Simulation summary

Task: estimate the ωB97X-D3(BJ) result for gas-phase protolytic ligand exchange between VCl4 and CH3CH(CH3)OH forming V(CH3CH(CH3)O)Cl3 and HCl.
Answer: V-Cl distance (reacting bond in the first reactant) 2.12 Å, V-Cl Mayer bond order (reacting bond in the first reactant) 1.20, Hirshfeld charge on the V in the first reactant 0.34 e, H-O distance (reacting bond in the second reactant) 0.96 Å and H-O Mayer bond order (reacting bond in the second reactant) 0.98

Task: estimate the ωB97X-D3(BJ) result for the transition state of the gas-phase ligand exchange VOCl3 + SiH3N(CH3)2 → VO(N(CH3)2)Cl2 + SiH3Cl (singlet pathway).
Answer: V-Cl distance (breaking bond) 2.49 Å, V-Cl Mayer bond order (breaking bond) 0.53, Si-N distance (breaking bond) 2.12 Å, Si-N Mayer bond order (breaking bond) 0.47, V-N distance (forming bond) 1.96 Å and V-N Mayer bond order (forming bond) 0.77